| crystal | symmetry | theory | volume [Å³ per atom] |
|---|---|---|---|
| ordered RbNa0.5Li0.5Te | P-4m2 | PET-OMat-S (machine-learned potential) | 35.9 |